Simulation summary

HSE gives a Ga-vacancy complex (VGe–GaGe) in Ge (most stable geometry for each charge state) (remark: the spin is unsure; a charge isn't stable at this strain) an ε(0/-1) − E$_{VBM}$ at -2% (001) biaxial strain, lowest-energy orientation of 0.146 eV.